[r2SCAN+D3(BJ)] ordered Ta0.5Nb1.5CSe2 (No. 8): formation energy = -0.93 eV per atom
[PBEsol] Ag1 Cs2 F6 Tl1 (No. 225): formation energy = -2.09 eV per atom
[rMS-RPBEl] Mo1 Nb1 P4 Ta2 (No. 25) (remark: doubtful: it includes the strain energy of another functional's geometry): formation energy = -0.85 eV per atom
[MACE-MPA-0 (machine-learned potential)] O8 Si1 Ti1 Zr2 (No. 35): formation energy = -3.14 eV per atom
[PET-OMAD-S (machine-learned potential)] Li1 Mg1 Rb1 Te2 (No. 119): formation energy = -1.04 eV per atom
[MACE-MPA-0 (machine-learned potential)] Ag1 Au3 Ca2 In2 (No. 115): formation energy = -0.54 eV per atom
[LDA] fluorite-type LaH2 (Fm-3m): formation energy = -0.75 eV per atom [expt.: formation enthalpy = -49.6 kcal/mol, or -0.717 eV/atom (from dissociation pressures)]
[PBEsol] Cu1 Hf3 Mg2 (No. 123): formation energy = 0.11 eV per atom
[HSE06] AlSc2In (P4/mmm) (remark: doubtful: it includes the strain energy of another functional's geometry): formation energy = -0.49 eV per atom
[LAK] Ga1 O4 Ta1 (No. 30) (remark: doubtful: it includes the strain energy of another functional's geometry): formation energy = -2.78 eV per atom
[BEEF-vdW] Cd1 K2 Si1 Te4 (No. 121): formation energy = -0.63 eV per atom
[HSE06] GaAl2PBi2 (P3m1) (remark: doubtful: it includes the strain energy of another functional's geometry): formation energy = -0.09 eV per atom
[HSE06] NaBaAs (P63/mmc): formation energy = -0.88 eV per atom
[rSCAN] ordered SrAgSi0.5Ge0.5 (No. 99) (remark: doubtful: it includes the strain energy of another functional's geometry): formation energy = -0.34 eV per atom
[r2SCAN] Ge1 K2 S3 Se1 Th1 (No. 6): formation energy = -1.47 eV per atom
[PBEsol] ordered Cs0.25Rb0.75Sr0.5Ca0.5As (No. 42): formation energy = -0.81 eV per atom
[r2SCAN+SOC] Ge4 Hf1 Mo1 (No. 12): formation energy = -0.18 eV per atom
[AM05] ordered RbMgP0.5Sb0.5 (No. 99): formation energy = -0.60 eV per atom
[r2SCAN] B2 La2 O4 S1 Se1 (No. 8): formation energy = -2.77 eV per atom
[r2SCAN] C3 Nb1 Ta1 V1 (No. 44): formation energy = -0.64 eV per atom
[PBEsol] Co1 Nb2 Ni3 (No. 166): formation energy = -0.21 eV per atom
[MACE-MPA-0 (machine-learned potential)] Pt3InSb (P-6m2): formation energy = -0.32 eV per atom
[r2SCAN] ordered Mg0.25Zn0.75Se0.5Te0.5 (No. 156): formation energy = -0.77 eV per atom
[PBEsol] Hf1 Mn6 Ta3 Zr2 (No. 65) (remark: doubtful: it relaxed to a cell whose proportions differ from the given one's by over 8%): formation energy = -0.18 eV per atom